First-principles data

| compound | space group | case | theory | remark | result |
|---|---|---|---|---|---|
| amorphous In-Ga mixed oxide with a molar In-to-Ga ratio of 1:1 | - | Ga atom (bonded to 5 O; to 4 O without the defect; 3.80 Å from the defect) at interstitial H (charge -1; as a hydroxyl; nearest metals In at 2.4 Å, In at 2.5 Å, Ga at 2.8 Å, In at 2.9 Å and In at 3.0 Å) | r2SCAN | such values missed their lab check; a learned potential made the glass; it may ionize in a larger cell; metals trap two of the electrons, and in HSE06 such forms are almost never as stable as charge +1; includes a lasting rearrangement of the glass | nuclear quadrupole coupling constant C_Q of ⁷¹Ga 20.7 MHz; quadrupolar asymmetry parameter ηQ 0.81 |
| gaseous Ta(NEt2)3⁻ | - | doublet, anion of: tris(diethylamido)tantalum | PBE0-D3(BJ)//ωB97X-D3(BJ) | more diffuse functions might bind the anion more; the ion is at best metastable | change in electronic energy from doublet to quartet 0.20 eV |
| TiSi2 | Fddd | substitutional vanadium impurity at the titanium site, axes labelled so that c > b > a | LAK + defect scattering theory | not checked against measurements | orientationally averaged specific residual resistivity (dilute limit) 2.74 μΩ cm per at.% |
| gas-phase reaction Hf(iBu)(OMe)3 → HfH(OMe)3 + Me2C=CH2 | - | - | ωB97M-V//PBE0-D3(BJ) | not checked against measurements | enthalpy of activation at 298 K (one step) 132.4 kJ mol⁻¹; GTS − G_reactants at 298 K and 1 bar, single step 134 kJ mol⁻¹; GTS − G_reactants at 500 K and 1 bar, single step 135 kJ mol⁻¹; GTS − G_reactants at 700 K and 1 bar, single step 136 kJ mol⁻¹ |
| amorphous In-Zn mixed oxide with a molar In-to-Zn ratio of 1:1 | - | In atom (bonded to 5 O; 2.86 Å from the defect) at interstitial H (charge +1; as a hydroxyl; nearest metals Zn at 2.4 Å, In at 2.5 Å, Zn at 2.6 Å, In at 2.6 Å and In at 2.7 Å) | HSE06 on r²SCAN geometries | such values missed their lab check, which had only other elements; a learned potential made the glass | C_Q (e²qQ/h) of ¹¹⁵In 107 MHz |
| gaseous FeCpH(CO)2 | - | name: dicarbonyl(cyclopentadienyl)hydridoiron | PBE0-D3(BJ)//ωB97X-D3(BJ) | not checked against measurements | vertical IP 7.84 eV; IP_ad 7.45 eV; vertical electron detachment energy of the anion 0.80 eV |
| gaseous HfCpBr2 | - | name: dibromo(cyclopentadienyl)hafnium | ωB97X-D3(BJ) | - | zero-point energy EZP 2.352 eV |
| amorphous In-Ga oxide (In:Ga = 3:1) | - | O atom (bonded to 3 In; 3.08 Å from the defect) at interstitial H (charge -1; as a hydroxyl; nearest metals Ga at 2.5 Å, In at 2.6 Å, In at 2.9 Å, Ga at 3.0 Å and In at 3.1 Å) | r2SCAN | not checked against measurements; a learned potential made the glass; metals trap two of the electrons, and in HSE06 such forms are almost never as stable as charge +1; without the cell's charged background, about 0.2 eV higher per unit of positive charge; with the core hole its sign may differ | O 1s binding energy shift without final-state effects, relative to the O average in the defect-free film -0.06 eV; O 1s BE shift (initial state only, same atom, defective minus pristine) -0.07 eV |
| Cu2O | Pn-3m | zinc hopping between interstitial positions, path: the lowest for long-range travel, charge 0 | PBEsol | a rival form or path lies close; not checked against measurements | lowest principal value of the elastic dipole difference, saddle point minus orientation-averaged ground state (positive = expansive) 0.9 eV; intermediate principal value of the saddle-point elastic dipole tensor relative to the orientation-averaged ground state (positive = expansive) 3.9 eV; largest principal value of the saddle-point elastic dipole tensor relative to the orientationally averaged ground-state dipole tensor (positive for lattice expansion) 7.1 eV |
| Y,Si-codoped polar orthorhombic (Pca2_1) ZrO2 with Y on 6.25% and Si on 3.12% of the cation sites and compensating vacancies on 1.56% of the O sites | - | stress-free, one Zr29Y2SiO63 SQS, homogeneous ferroelectric reversal along the tetragonal-mediated path | LDA | not checked against measurements | barrier height for polarization switching 35.1 meV per formula unit; ΔE between final and initial polarization states, E_final − E_initial, with dopants kept on their original sites 32.5 meV per formula unit; spontaneous polarization Ps (half the switched charge along c) 43.7 μC/cm² |
| coincidence interface of Rh(111) with N-terminated wurtzite AlN(000-1) | - | 4:3 lattice match, 30° rotation, strains of -0.1% and -0.1% in AlN | r²SCAN+rVV10 | the same calculation in r2SCAN missed its lab check; an idealized interface | work of adhesion 3.76 J/m^2 |
| the gas-phase dissociation IrCp(PH3)⁺ → IrCp⁺ + PH3 | - | - | ωB97M-V//ωB97X-D3(BJ) | not checked against measurements | E_diss at 0 K 2.53 eV |
| the reaction Ta(CH3)Cl2* → TaCl2* + CH3* on Al-terminated Al3Ta(110) | - | - | harmonic transition-state theory on r²SCAN+rVV10//rev-vdW-DF2 | the same calculation in rev-vdW-DF2 missed its lab check on barriers | base-10 logarithm of the forward reaction rate constant in s⁻¹ at 200 °C 6.3; base-10 logarithm of the forward reaction rate constant in s⁻¹ at 300 °C 7.6; base-10 logarithm of the forward reaction rate constant in s⁻¹ at 400 °C 8.5; log10(k_rev/s⁻¹) at 300 °C, per site at unit coverages 8.7 |
| CCC* → C2* + C* on Ru(10-11) | - | - | RPBE//rev-vdW-DF2 | - | forward barrier Ea,fwd, referenced to the adsorbed reactant 0.87 eV |
| dried a-SiO2 slab with a free OH coverage of 1.4 nm⁻² and strained Si exposed at the surface | - | N atom (bonded to 2 C and Si) of intact adsorbed SiMe2(NMe2)2, at a coverage of 0.69/nm² | r²SCAN ΔSCF on r²SCAN+rVV10 geometries | its lab check passed, but had no case like this; one small patch, and a learned potential made the glass; the surface is metastable, as it has a lower form | N 1s core ionization energy (relative to the vacuum level of the surface with no adsorbate, calibrated using one experimental peak) 405.02 eV |
| CoSi2 | Fm-3m | fluorite-type structure, under a constant hydrostatic pressure of 4 GPa, in shear on (001) along [110], other stresses relaxed, stress and strain counted from the hydrostatic state | r2SCAN | the structure may change to another form before the highest stress; past the first instability in r2SCAN | volume strain εV under 28% applied shear strain 2.2 %; volume strain εV under 31.5% applied shear strain 2.9 %; volume strain εV under 35% applied shear strain 3.8 %; volume strain εV under 38.5% applied shear strain 4.8 %; volume strain εV under 42% applied shear strain 5.7 % |